First-principles data

Compound  Space group  Case  Theory  Result
La₃Co₂Ni₄(010) slab  C2/m  4.0 Å film  r²SCAN  magnetization M 0.35 Bohr magnetons per atom
SrCaGe  F-43m  (110) surface, 7.8 Å film  HSE  electron affinity 3.14 eV
Pt4Au  I4/m  (100) surface, 9.4 Å film  optPBE-vdW  DOS within ~0.2 eV of EF 1.659 states/eV per atom
TiNbAu₈  P4/m  -  MS1  DOS within ~0.4 eV of EF 0.497 states/eV per atom; electron spin polarization in an energy window around EF 33.71 %; max. atomic spin moment ms 0.805 μ_B
Cu₂CdSiS₂Se₂  Fmm2  -  HISS  calculated band gap Eg 2.39 eV
Co3Al3Si  R-3m  Bi substituting for Si, 1 in 4  MACE-MPA-0 (machine-learned potential)  substitutional energy 2.48 eV
TiSiC₂  P4̄m2  neutral interstitial H atom, 32-atom cell  HSE  calculated widest band gap in the vicinity of the Fermi level 1.666 eV; calculated E_LUMO − E_HOMO 0.000 eV
Nb₅IrRh₄(101) slab  P4/mmm  5.6 Å film  EV93  E_vac − EF 3.50 eV